| crystal | symmetry | system | method | lowest Γ-point phonon frequency excluding acoustic modes (imaginary reported as negative) [cm^-1] |
|---|---|---|---|---|
| Ag2LiSbS4 | I-42m | - | PET-OMAD-S+D3(BJ) (machine-learned potential) | 42.59 |
| ZrV6Mn2 | C2/m | - | DFT-PBEsol | 84.71 |
| Sr3TiPbO7 | I4mm | - | MACE-MPA-0+D3(BJ) (machine-learned potential) | -188.7 |
| C4H12F4O2Se2Sn2 | P-1 | at 8 GPa | rVV10 | 74.76 |
| RbKNaAuF6 | F-43m | - | DFT-PBEsol | -73.12 |
| Ti4AuIn3 | P4/mmm | - | DFT-PBEsol | 57.30 |
| LaNi2S4 | I41/a | - | DFT-PBEsol | 48.57 |
| ZnCdSi2As4 | I-4 | - | DFT-HSE06 | 64.77 |
| Na4CaBi2 | R-3m | - | PET-MAD-S 1.6 (machine-learned potential) | 47.74 |
| Rh2CoIn | I4/mmm | - | DFT-PBEsol | 149.0 |
| Ti2Ta2Ru2Co3Ni3 | Cm | - | MACE-MPA-0 (machine-learned potential) | -32.98 |
| Cs2CdGeO4 | I-4 | - | DFT-r2SCAN | 52.01 |
| SrCaSnPbTe4 | P2/m | - | PET-MAD-S 1.6 (machine-learned potential) | 39.04 |
| Pd3Au2Al | Cmmm | - | PET-OMat-S (machine-learned potential) | 50.81 |
| Cd7MgS6Se2 | P3m1 | - | SevenNet-0 (machine-learned potential) | 18.71 |
| copper(I) tetrathiophosphate (Cu3PS4) | I-42m | - | PET-OMat-S (machine-learned potential) | 75.38 |